DFT results

HSE06 predicts that a nitrogen vacancy in AlN (charge -2, spin 1/2, about Cs symmetry, nucleus: Al with 4 N at 1.86 to 1.90 Å, 5.24 Å from the atom with the most spin, mean of 2 alike) has a quadrupole coupling constant C_Q(²⁷Al) of -3.20 MHz, an EFG asymmetry (V_xx − V_yy)/V_zz of 0.58, a site spin magnetisation (Voronoi-cell integration) of 0.010 electrons, an atomic s spin population ρ_s (PAW sphere) of 0.003 electrons, a PAW-sphere p spin population of the atom of 0.004 electrons and a d-projected spin magnetization within the atom's PAW sphere of 0.001 electrons.
DD-PBE0 on HSE06 geometries gives a vacancy of Al next to a vacancy of O in θ-Al2O3 (C2/m) (charge +1, spin 1, on the Al site with 4 O at a mean 1.77 Å and the O site with 3 Al at a mean 1.83 Å, about C1 symmetry, nucleus: Al with 4 O at 1.75 to 1.79 Å, 3.41 Å from the atom with the most spin) a quadrupole coupling constant C_Q(²⁷Al) of -7.56 MHz and a site spin magnetisation (Voronoi-cell integration) of -0.004 electrons.